DFT results

When ZrO2 (tetragonal, P42/nmc) is measured, the refractive index is 2.05 (film, visible region, approximate). When unstrained ZrO2 (baddeleyite, P21/c) is measured, the size of the birefringence is 0.07 (greatest minus least index). When unstrained ZrO2 (tetragonal, P42/nmc) is measured, the electronic permittivity is 4.9 (average over directions). Within PBE, tetragonal ZrO₂ (+1.5% (001) biaxial strain) is found to have a lowest zone-centre optic mode frequency (negative when imaginary) of 29.92 cm⁻¹, a direction-averaged optical dielectric constant of 5.519, a polarization-averaged long-wavelength refractive index of 2.349 and a ne − no of -0.194.
tetragonal LiO₄I (#88) was studied in SevenNet-0 (machine-learned potential), where its lowest zone-centre optic mode frequency (negative when imaginary) equals 46.65 cm⁻¹.
orthorhombic TaW₂ intermetallic (#69) was studied in EAM (force field), where its lowest zone-centre optic mode frequency (negative when imaginary) equals 87.20 cm⁻¹.
zinc-blende HgSe (#216) (-1.2% (001) biaxial strain) was studied in r²SCAN, where its lowest zone-centre optic mode frequency (negative when imaginary) equals 115.4 cm⁻¹.